Computed values

V2MoN3 (R32) by DFT (PBEsol) (remark: without LO-TO splitting) -> highest zone-center phonon 651 cm-1
LaAuGa2 (R-3m), +1.5% biaxial strain parallel to (0001) by DFT (PBEsol) (remark: without LO-TO splitting) -> highest zone-center phonon 171 cm-1
Ga2AlBN4 (P-42m) by DFT (PBEsol) (remark: without LO-TO splitting) -> highest zone-center phonon 752 cm-1
SrPbTeO6 (P312) by r2SCAN meta-GGA (remark: without LO-TO splitting) -> highest zone-center phonon 674 cm-1
GdFClI (R3m) by SevenNet-l3i5+D3(BJ) (machine-learned potential) (remark: without LO-TO splitting) -> highest zone-center phonon 302 cm-1
BeZnPb2Sb3P (P1) by PET-OMat-S (machine-learned potential) (remark: without LO-TO splitting) -> highest zone-center phonon 536 cm-1
Fe2Ni3Ag (P4/mmm) by DFT (PBEsol) (remark: without LO-TO splitting) -> highest zone-center phonon 291 cm-1
In5P2As2Sb (Imm2) by DFT (PBEsol) (remark: without LO-TO splitting) -> highest zone-center phonon 298 cm-1
Sn3S2Se4 (P-3m1), +3% biaxial strain parallel to (0001) by rVV10 (remark: doubtful: it relaxed to a cell whose proportions differ from the given one's by over 8%; without LO-TO splitting) -> highest zone-center phonon 270 cm-1
B3N2P (Imm2), +1.2% biaxial strain parallel to (100) by SOGGA11 (remark: without LO-TO splitting) -> highest zone-center phonon 961 cm-1
Sc2TeSe3 (P1), biaxially strained by -4.5% in the (010) plane, cell otherwise fixed by DFT (PBEsol) (remark: without LO-TO splitting) -> highest zone-center phonon 309 cm-1
chalcopyrite ZnGeSb2, +3% biaxial strain parallel to (001) by PET-OMAD-S (machine-learned potential) (remark: without LO-TO splitting) -> highest zone-center phonon 214 cm-1
BaPbTe2 (R3m) by DFT (PBEsol) (remark: without LO-TO splitting) -> highest zone-center phonon 108 cm-1
HgGaBr (P3m1) by r2SCAN+rVV10 (remark: without LO-TO splitting) -> highest zone-center phonon 114 cm-1
Ir2CoNi (C2/m), uniaxially strained by +0.75% along [100] by r2SCAN meta-GGA (remark: without LO-TO splitting) -> highest zone-center phonon 256 cm-1
MgCdS2 (P3m1), uniaxially strained by -2% along [1-100] by r2SCAN meta-GGA (remark: without LO-TO splitting) -> highest zone-center phonon 336 cm-1